Calculated properties

1. LiTiF<sub>5</sub> (space group C2/c), hydrogen interstitial, under the most favorable growth conditions for the defect: r²SCAN with HSE06 band edges formation energy with Fermi level in mid gap -0.63 eV
2. Sr<sub>2</sub>TiO<sub>3</sub>F<sub>2</sub> (space group P4/nmm), missing oxygen atom, crystallographic site 4f, (x, y, z) = (0.75, 0.25, 0.29): r²SCAN with HSE06 band edges (remark: further charges may be stable) emission width at 300 K (hole capture at charge +1) 0.67 eV
3. ordered Mg<sub>0.75</sub>Zn<sub>0.25</sub>Se (space group P-43m), fluorine substitutional on selenium: r²SCAN+rVV10 with HSE06 band edges (remark: further charges may be stable) transition level above valence band (+1/-1) 2.67 eV, transition level below conduction band (+1/-1) 0.58 eV
4. CuPt-ordered In2AsP (space group R3m), C on As's site: DFT-HSE06 transition level above valence band (0/-1) 0.02 eV, transition level below conduction band (0/-1) 0.81 eV
5. monoclinic ZrO2 (space group P21/c), interstitial Cr: r²SCAN with HSE06 band edges (remark: further charges may be stable) emission width at 300 K (electron capture at charge +3) 0.71 eV
6. Y5Pd2In4 (space group Pbam), (110) surface, ending in half a plane of In over Pd, Y, Pd, In, 2 Y, 2 Y, In, Pd, Y, Pd, 2 In and In and, on the other side, ending in half a plane of In over In, Y, 2 Y, Y, In, 2 In and Pd: DFT-r2SCAN mean surface energy 1.20 J/m², mean tensile surface stress averaged over directions 0.7 N/m
7. Bi2Al4O9 (space group Pbam), interstitial O: r²SCAN with HSE06 band edges (remark: further charges may be stable) emission width at 300 K (electron capture at charge -1) 0.71 eV
8. alpha-B2O3 (space group P3121), (10-10) surface, ending in B over O (out of BO2) and O, from the bulk band edges: DFT-HSE06 electron affinity 1.22 eV
9. Zr3AuIn2 (space group P4/mmm), (001) surface, ending in Zr over Au and, on the other side, ending in In over Zr and In: DFT-r2SCAN mean surface energy 1.87 J/m², mean tensile surface stress averaged over directions 1.4 N/m
10. 4H-SiC (space group P6<sub>3</sub>mc), He<sub>i</sub> diffusion, net charge 0: DFT-r2SCAN migration barrier (within the (0 0 1) plane) 2.15 eV, upper bound on the migration barrier (in all three dimensions) 2.29 eV
11. La<sub>5</sub>MnOs<sub>3</sub>O<sub>16</sub> (1 1 2) surface (space group P-1), top layer half a layer of O, then O, from the bulk band edges: r²SCAN+U electron affinity 4.12 eV
12. BaNiF<sub>6</sub> (space group R-3m): DFT-r2SCAN formation energy -2.78 eV per atom